{"compound": "ScAl3", "space_group": "Pm-3m, No. 221", "system": "tantalum on a scandium site at an antiphase domain boundary lying on (111), with a shift of 1/2[1-10], relative to its site in the bulk", "method": "RPBE on rescaled r²SCAN geometries (VASP)", "remark": "not checked against measurements; the reference site may not be converged", "site energy (1.2 Å from the fault's middle, beside 11 Al and 1 Sc) [eV]": -0.443, "site energy (3.5 Å from the fault's middle, beside 12 Al) [eV]": -0.083}
{"compound": "amorphous In-Ga-Zn oxide (In:Ga:Zn = 1:4:1)", "system": "In atom (bonded to 6 O; 3.21 Å from the defect) at interstitial H (charge -1; as a hydroxyl; nearest metals Ga at 2.5 Å, In at 2.7 Å, In at 2.8 Å, In at 3.2 Å and Ga at 3.2 Å)", "method": "LAK on r²SCAN geometries", "remark": "such values missed their lab check, which had only other elements; a learned potential made the glass; metals trap two of the electrons, and in HSE06 such forms are almost never as stable as charge +1", "quadrupole coupling C_Q of ¹¹⁵In [MHz]": 216}
{"compound": "bare tetragonal SrTiO3(001), TiO2-ended", "system": "ordered monolayer of the thiol C12H26S (R-SH → RS* + H*, R = dodecyl, H* on a surface anion), 4.95 molecules per nm², 3 per cell", "method": "rev-vdW-DF2", "remark": "protons moved, so the layer isn't quite the equation's product", "number of gauche bonds in the tails [per cell]": 0, "mean number of bonds to the surface [per molecule]": 1, "mean bond length from the molecule's S to the surface's Ti [Å]": 2.45}
{"compound": "fluorinated monoclinic HfO2(-111) surface with 18.3 F atoms per nm²", "system": "one impact of a neutral 25 eV Ar atom, incident at 30° from the normal, on a line that passes 1.02 Å from F 1.2 Å above the top and 1.97 Å from F 1.0 Å above the top, slab at 0 K", "method": "r²SCAN molecular dynamics", "remark": "not checked against measurements; one trajectory, not a mean", "exit angle of the reflected Ar (from the normal) [degrees]": 25, "scattering angle of the reflected Ar (from its incident direction) [degrees]": 125}